First-principles data

1. AlB2-type TaB2 (P6/mmm): r2SCAN Debye temperature from elastic constants 650.0 K; vs lab value: Debye temperature = 545 K
2. ordered Mg0.5Cd0.5Se (R-3m, #166): PET-OMAD-S (machine-learned potential) Voigt–Reuss–Hill shear modulus 33.54 GPa, Young's modulus (Voigt–Reuss–Hill average) 85.99 GPa, second-order elastic constant C11 110.2 GPa, second-order elastic constant C12 40.58 GPa, second-order elastic constant C13 45.83 GPa, second-order elastic constant C33 106.4 GPa